{"formula": "hexagonal Sc-Cd compound Sc3Cd", "sg": "P6_3/mmc", "case": "(0001) slab, 15.6 Å film", "xc": "WC", "vacuum work function [eV]": 3.72}
{"formula": "InSb", "sg": "Pmmn", "case": "(010) surface, 9.1 Å film", "xc": "DFT (LDA)", "vacuum work function [eV]": 4.73, "experimental value": "InSb (F-43m): work function 4.62 eV"}
{"formula": "monoclinic TaWS4 (tantalum tungsten sulfide)", "sg": "Pm", "case": "freestanding sheet, 1 layer", "xc": "DFT (LDA)", "vacuum work function [eV]": 6.13}
{"formula": "tetragonal VMnC (vanadium manganese carbide)", "sg": "I-4m2", "case": "(100) slab, 3.9 Å film", "xc": "DFT-PBEsol", "remark": "doubtful", "vacuum work function [eV]": 4.55}
{"formula": "orthorhombic W-Mo compound W4Mo", "sg": "Fmmm", "case": "(010) slab, 4.5 Å film", "xc": "DFT-r2SCAN", "vacuum work function [eV]": 4.62}
{"formula": "tetragonal LiCoAs (lithium cobalt arsenide)", "sg": "P4/nmm", "case": "(001) slab, 12.3 Å film", "xc": "DFT-PBE", "vacuum work function [eV]": 2.89}
{"formula": "tetragonal In-Bi compound InBi", "sg": "P4/nmm", "case": "(001) slab, 9.8 Å film", "xc": "revPBE", "vacuum work function [eV]": 4.31}
{"formula": "monoclinic Ru-Pt-Ni compound Ru2PtNi", "sg": "C2/m", "case": "(010) slab, 4.0 Å film", "xc": "r2SCAN+rVV10", "vacuum work function [eV]": 4.87}
{"formula": "monoclinic Ru-Cu-Al compound Ru2Cu3Al5", "sg": "C2/m", "case": "(110) slab, 11.9 Å film", "xc": "DFT-r2SCAN", "vacuum work function [eV]": 4.56}
{"formula": "rhombohedral ZrTiN2 (zirconium titanium nitride)", "sg": "R-3m", "case": "(10-10) slab, 4.5 Å film", "xc": "DFT (LDA)", "vacuum work function [eV]": 3.69}
{"formula": "trigonal Pd-Ni-Bi compound PdNiBi2", "sg": "P-3m1", "case": "(10-10) slab, 7.4 Å film", "xc": "DFT-PBE", "vacuum work function [eV]": 4.29}
{"formula": "cubic Co-Ti compound CoTi", "sg": "Pm-3m", "case": "(110) slab, 4.2 Å film", "xc": "RPBE", "remark": "doubtful", "vacuum work function [eV]": 3.51}